monoclinic La4Ni3PtZn2 (Cm, monoclinic) by AM05 (remark: doubtful: it includes the strain energy of another functional's geometry) => energy of mixing from La2Ni2Zn and La2Pt2Zn in the Immm structure -0.467 meV/atom